| compound | space group | system | method | remark | defect formation energy [eV] |
|---|---|---|---|---|---|
| AuCu5 | Cmmm, No. 65 | neutral copper-site vacancy (site 1 of 3), Au-rich case, periodic cell with 36 atoms | PET-MAD-S 1.6 (machine-learned potential) | - | 0.8 |
| MgHgZn4S6 | P3m1, No. 156 | neutral magnesium-on-zinc antisite defect (site 1 of 4), 36-atom host supercell, chemical potentials taken from the elemental phases | r²SCAN | - | -1.3 |
| Sc8Se | P-62m, No. 189 | neutral interstitial scandium, Se-rich case, periodic cell with 27 atoms | LDA | doubtful: it includes the strain energy of another functional's geometry | 2.1 |
| MgHf2O5 | Cmc21, No. 36 | neutral oxygen-site vacancy (site 3 of 5), 32-atom host supercell, chemical potentials taken from the elemental phases | r²SCAN | - | 6.9 |
| cubic double perovskite Ba2LuBiO6 | - | neutral oxygen-site vacancy, 30-atom host supercell, chemical potentials taken from the elemental phases | GGA-PBEsol | - | 2.4 |
| Ti4GeSb7 | Pm, No. 6 | neutral antimony-site vacancy (site 3 of 7), 24-atom host supercell, chemical potentials taken from the elemental phases | LDA | doubtful: it includes the strain energy of another functional's geometry | 2.3 |
| ZrIrAs | P31m, No. 157 | neutral arsenic-site vacancy (next to 6 Ir and 3 Zr), 27-atom host supercell, chemical potentials taken from the elemental phases | r2SCAN+rVV10 | doubtful: it includes the strain energy of another functional's geometry | -0.1 |
| MgIn2SnO6 | R3 | neutral Mg vacancy, 40-atom cell, from the pure elements | r²SCAN | - | 10.0 |
| WPt5 | R32, No. 155 | neutral tungsten-on-platinum antisite defect (next to 9 Pt and 3 W), Pt-rich case, periodic cell with 24 atoms | GGA-PBEsol | - | 1.4 |
| GdOs2 | P63/mmc | neutral Os vacancy (site 2 of 2), 36-atom cell, Gd-rich | r²SCAN | - | 1.5 |
| Rb2ThCl2I4 | C2/m | neutral I-on-Cl antisite, 36-atom cell, from the pure elements | GGA-PBEsol | - | 1.0 |
| Ga3AlP2Sb2 | Amm2, No. 38 | neutral gallium-site vacancy (site 1 of 2), 32-atom host supercell, chemical potentials taken from the elemental phases | r2SCAN+SOC | - | 2.6 |
| Nb5S2 | P-1, No. 2 | neutral interstitial sulfur, S-rich case, periodic cell with 28 atoms | HSE | doubtful: it includes the strain energy of another functional's geometry | -0.6 |
| Ba6PdAu2Ag | R3, No. 146 | neutral interstitial palladium, 30-atom host supercell, chemical potentials taken from the elemental phases | r2SCAN+SOC | doubtful: it includes the strain energy of another functional's geometry | -0.8 |
| SrMg2Ti2O7 | Imm2 | neutral Ti vacancy, 24-atom cell, from the pure elements | AM05 | doubtful: it includes the strain energy of another functional's geometry | 15.2 |
| Pb3CdSe3Te | R3m | neutral Pb-on-Te antisite, 32-atom cell, from the pure elements | r²SCAN | - | 2.5 |
| Pd3NiGe4 | Pm, No. 6 | neutral palladium-site vacancy (site 2 of 3), 32-atom host supercell, chemical potentials taken from the elemental phases | LDA | doubtful: it includes the strain energy of another functional's geometry | 1.8 |
| RbGaP | C2/m, No. 12 | neutral gallium-site vacancy, 36-atom host supercell, chemical potentials taken from the elemental phases | PET-OMat-S (machine-learned potential) | - | 2.1 |
| Ag2Cu | P4/mmm, No. 123 | neutral interstitial nitrogen atom, Ag-rich case, periodic cell with 24 atoms | GGA-PBEsol | - | 1.8 |
| KAg3CdC6N6 | P312, No. 149 | neutral interstitial cadmium, 34-atom host supercell, chemical potentials taken from the elemental phases | GGA-PBEsol | doubtful: it relaxed to a cell whose proportions differ from the given one's by over 8% | 0.9 |
| Hf5NbN6 | R32 | neutral Hf-on-Nb antisite, 48-atom cell, from the pure elements | MACE-MPA-0 (machine-learned potential) | - | -1.4 |
| PtSSe | P3m1, No. 156 | neutral selenium-on-platinum antisite defect (next to 6 S), 36-atom host supercell, chemical potentials taken from the elemental phases | rev-vdW-DF2 | - | 1.9 |
| SrAlNbO5 | C2/c, No. 15 | neutral aluminum-site vacancy, 32-atom host supercell, chemical potentials taken from the elemental phases | HSE | doubtful | 12.8 |
| Hf3Ti2W3C4 | P3m1, No. 156 | neutral titanium-on-tungsten antisite defect (site 1 of 3), 48-atom host supercell, chemical potentials taken from the elemental phases | SG4 | doubtful: it includes the strain energy of another functional's geometry | -2.1 |